DFT results

## heavily gallium-doped ZnSe (F-43m, 1.4×10²¹ dopant atoms/cm³ on 6.25% of the zinc sites), periodic charge-neutral doping, pristine r2SCAN lattice constants, SOC not included
TASK on r²SCAN geometries results
remark: not checked against measurements; its carriers are neither clearly free nor bound; the conduction band edge is ill-defined
doping-induced shift of the lowest sublevel of the split conduction band edge (majority spin): -0.745 eV
percentage spectral weight in the lowest-lying majority-spin level of the split conduction band bottom: 54 %
2nd-lowest majority-spin CBM sublevel shift (doped minus undoped): 0.495 eV
percentage spectral weight of the second-lowest split CBM level, majority-spin channel: 45 %

## Hf0.5Zr0.5O2 (orthorhombic) between TiN(111) contacts, Ti atom (bonded to 2 O at 2.01 to 2.12 Å, 3 N at 2.07 to 2.16 Å and 1 Al at 2.88 Å; bonded to the added Al; in the electrode's outer plane that the polarization points towards) at Al on Zr's site (2.8 Å into the orthorhombic Hf0.5Zr0.5O2 from the electrode's outer plane that the polarization points towards) in a stack
r²SCAN ΔSCF results
remark: atoms' shifts narrowly missed their lab check; one small model of the interface; the stack's own moments are left out
ΔBE (Ti 2p, same atom, with defect minus without): 0.18 eV

## N migration in bulk Ir
r2SCAN meta-GGA results
remark: this method missed its lab check
activation energy of diffusion, Ea, with any defect formation energy included: 2.26 eV

## cubic hafnium mononitride (HfN) (space group Fm-3m), Br bound to the N vacancy
RPBE on rescaled r²SCAN geometries results
remark: not checked against measurements; the small cell strains the interstitial, raising its energy
log₁₀ cv for 50% Br trapping at 100 °C (cv in vacancies per host atom): -70.3
log₁₀ cv for 50% Br trapping at 400 °C (cv in vacancies per host atom): -38.7
log₁₀ cv for 50% Br trapping at 800 °C (cv in vacancies per host atom): -24.1

## HfC (space group Fm-3m), La migration by the vacancy mechanism, on Hf's site, paired with a vacancy of Hf
r2SCAN meta-GGA results
remark: not checked against measurements; an upper bound; a lower path may be missing; activation energies built on it missed their lab check
migration barrier in all three dimensions: 4.83 eV
energy of the highest solute–vacancy exchange transition state above the lowest-energy solute–vacancy pair: 4.56 eV

## hydroxylated (111) surface of bixbyite-type In2O3 with a bridging OH coverage of 3.4 nm⁻², C atom (in C5HF6O2; bonded to 3 F and C; C-F 1.33 to 1.37 Å, C-C 1.54 Å) of reacted hexafluoroacetylacetone (enol) (split into C5HF6O2 (on In) and H (on O)), coverage = 0.56/nm2
HSE06 ΔSCF on r²SCAN+rVV10 geometries results
remark: its lab check passed, but had no case like this; other products may be lower; less sure, as electrons probably drifted into a level that the hole pulls down
C 1s binding energy (referenced to the vacuum level of the adsorbate-free surface, calibrated to one measured line): 297.35 eV

## ZB gallium(III) arsenide, Ti_Ga defect, charge 0, spin 1/2, about D2d symmetry, nucleus: Ti with 4 As at 2.51 to 2.52 Å, part of the defect and with the most spin
r²SCAN on HSE06 geometries results
remark: transition-metal guests' couplings missed their lab check; the orbital term is left out, and may be large; in a test radical the isotropic part was over 25% off the all-electron value
axial component of the ⁴⁷Ti hyperfine tensor, (A∥ − a_iso)/2: 11.6 MHz

## La impurity at the Σ9 (221)[1-10] symmetric tilt grain boundary in body-centered cubic Mo, Mo substitutional site, 1.8 Å off the boundary plane, 1 solute/0.89 nm²
r2SCAN meta-GGA results
remark: this method missed its lab check
energy change on moving the solute from a substitutional site in bulk Mo to the segregation site: -1.54 eV

## C-site vacancy close to the SiO2/4H-SiC interface, model 3 with SiO2 on both polar faces, 0.7 Å into the 4H-SiC from interface 2, the C face, (000-1), of 4H-SiC against SiO2, at a site bonded to 4 Si, Fermi level at the VBM of 4H-SiC, against graphite
r2SCAN meta-GGA results
remark: one site in one model; not checked against measurements
E_f (q = +1): 3.22 eV
E_f (q = -1): 6.97 eV
E_f (q = -2): 9.60 eV

## w-aluminium nitride, Ca_Al defect, charge +1, spin 1, about Cs symmetry, nucleus: Al with 4 N at 1.85 to 1.94 Å, 1.94 Å from the atom with the most spin, mean of 2 alike
PBEsol on HSE06 geometries results
aluminum-27 nuclear quadrupole coupling eQV_zz/h: 7.74 MHz
local spin population from Voronoi analysis: 0.001 electrons

## sinoite (disilicon dinitride oxide), Ni_Si defect, charge -1, spin 3/2, about C1 symmetry, nucleus: O with 1 Si at 1.59 Å and 1 Ni at 1.78 Å, 1.78 Å from the atom with the most spin
HSE06 hybrid DFT results
a_iso(¹⁷O): -25.8 MHz
uniaxial hyperfine constant b of the oxygen-17 nucleus (A∥ = a + 2b): -5.12 MHz
¹⁷O quadrupole coupling constant: -3.76 MHz
asymmetry parameter η: 0.32
local spin population from Voronoi analysis: 0.193 electrons
s-projected spin magnetization within the atom's PAW sphere: 0.010 electrons

## amorphous Ga2O3, Ga atom (neighbours O at 1.81, 1.84 and 1.87 Å; H at 1.60 Å; nearest metal Ga at 3.04 Å; 1.6 Å from the defect) at an O vacancy holding two H (charge +2; as one H on metal and a hydroxyl; the missing O was bonded to 3 Ga; nearest metals Ga at 1.8 Å, Ga at 1.9 Å, Ga at 2.3 Å, Ga at 3.0 Å and Ga at 3.7 Å)
HSE06 on r²SCAN geometries results
remark: such values missed their lab check; a learned potential made the glass
NQCC C_Q for Ga-71: -15.2 MHz
electric field gradient asymmetry parameter: 0.36

## cubic tantalum monocarbide (TaC) (space group Fm-3m), Cr dissolved, rich limits from the elemental reference phases or the onset of spontaneous vacancy formation, neglecting secondary compound phases
optB86b-vdW on r²SCAN geometries results
remark: not checked against measurements
activation energy for interstitial diffusion at equilibrium under Ta-rich conditions, referenced to the most stable site: 7.23 eV
activation energy for interstitial diffusion at equilibrium under C-rich conditions, referenced to the most stable site: 7.83 eV

## cubic aluminium arsenide (AlAs) (space group F-43m), struck Al lattice atom, PKA bonded to 4 As, 144-atom supercell, 0 K, recoil along [0.27 -0.77 1], 48° from the direction to a bonded neighbor, impact parameter 1.0 Å relative to the Al atom 3.9 Å ahead
r²SCAN molecular dynamics results
remark: not checked against measurements; from the kinematics of one head-on collision with a free atom
threshold Xe ion energy for any lasting displacement damage: 18.4 eV
minimum electron kinetic energy to reach the recoil threshold for any residual lattice damage: 115 keV

## reaction of MoO2Br2 with Si2Cl6 to form MoO2(SiCl3)Br and SiBrCl3 in the gas phase
transition-state theory with Eckart tunneling on PW6B95-D3(BJ)//ωB97X-D3(BJ) results
remark: not checked against measurements
log10 k at 100 °C (high-pressure limit, k in cm³ molecule⁻¹ s⁻¹): -45.2
log10 k at 200 °C (high-pressure limit, k in cm³ molecule⁻¹ s⁻¹): -39.0
log10 k at 300 °C (high-pressure limit, k in cm³ molecule⁻¹ s⁻¹): -35.0
log10 k at 400 °C (high-pressure limit, k in cm³ molecule⁻¹ s⁻¹): -32.1

## Mo-decorated Σ9 (114)[1-10] symmetric tilt grain boundary in bcc W, replacing W, 4.69 solute atoms per nm²
PBEsol with spin–orbit coupling + Landauer transport results
remark: the same calculation in r2SCAN missed its lab check on pure metals' clean boundaries; may not be converged
solute contribution to the specific grain boundary resistance: -0.030 fΩ m²
area-normalized resistance: 1.57 fΩ m²
⟨R⟩, average electron reflection probability: 55.9 %
Landauer conductance per unit area: 0.3559 ×10¹⁵ S/m²